Formula	Space group	System	Method	Atomic volume [Å3/atom]
orthorhombic Ti₂VC₃	Immm, no. 71	+0.5% biaxial strain parallel to (100)	GGA-PBEsol	9.5